atomic H on PtSi(011) (axes b < a < c, Si-terminated) precovered with 5.1 CH$_3$ per square nanometre, periodic surface cell of 1.58 square nanometres by rev-vdW-DF2 => smallest bond length between H of the adsorbate and Pt of the surface 1.63 Å